## Rh Σ5 (001) twist GB (fcc) with W, replacing the most tightly squeezed rhodium atom, one solute atom for every 0.72 nm²
DFT (r2SCAN) results
remark: this method missed its lab check
solute binding energy relative to a substitutional site in bulk Rh, negative if bound: 0.07 eV

## Cl at the coincidence interface of Rh(111) with Ti-terminated TiN(111), one solute atom per 1.00 nm², matched at 16:13 surface cells, rotated by 13.9°, TiN strained by -0.4% and -0.4%
DFT (r2SCAN) results
remark: not checked against measurements; an idealized interface, with no sites tried inside the TiN
energy change on moving the solute from a substitutional site in bulk Rh to the most stable segregation site: -0.76 eV

## manganese at the coincidence interface of rhodium (111) with silicon-terminated 3C-SiC(111), one solute per 0.75 nm² of interface, lattice-matched at 4:3 surface cells with a 30° twist, mismatch strain of 0.7% and 0.7% taken up by SiC
DFT (PBEsol) results
remark: not checked against measurements; an idealized interface, with no sites tried inside the SiC
energy change on moving the solute from a substitutional site in bulk Rh to the most stable segregation site: -0.01 eV